First-principles data

Within r2SCAN, a neutral vacant O site in rhombohedral potassium bismuthate [R$\bar{3}$, rhombohedral] (O-rich growth conditions) is found to have a formation enthalpy of 1.60 eV.
Within r2SCAN, a neutral O vacancy in Ba2BiPuO6 [C2/m] (O-rich) is found to have a formation enthalpy of 3.34 eV.
A neutral Si vacancy in Be3Al2Si6O18 [P6/mcc] (Si-rich) was studied in r2SCAN, where its formation enthalpy equals 14.49 eV.
Within r2SCAN, a neutral vacant Se site in cubic ScMgCu$_{3}$Se$_{4}$ [P$\bar{4}$3m, cubic] (Se-rich growth conditions) is found to have a formation enthalpy of 3.62 eV.
Within r2SCAN, a neutral B vacancy in MgAlBO4 [Pnma] (B-rich) is found to have a formation enthalpy of 10.24 eV.
Within r2SCAN, a neutral vacant Al site in delta-lithium metaaluminate (Al-rich growth conditions) is found to have a formation enthalpy of 12.82 eV.
Within r2SCAN, a neutral vacant O site in trigonal ZrBaTeO$_{6}$ [P312, trigonal] (O-rich growth conditions) is found to have a formation enthalpy of 3.22 eV.
Within r2SCAN, a neutral vacant Ag site in monoclinic Au$_{3}$Ag$_{2}$S$_{5}$ [C2/m, monoclinic] (Ag-rich growth conditions) is found to have a formation enthalpy of 1.41 eV.